Calculated properties

C54 titanium digermanide, (1 0 0) surface plane, 3.8 Å slab
functional: optB88-vdW
vacuum work function: 3.98 eV

Sn2Si3C4Ge (R3m), (11-20) surface, 5.1 Å film
functional: r2SCAN meta-GGA
vacuum work function: 4.83 eV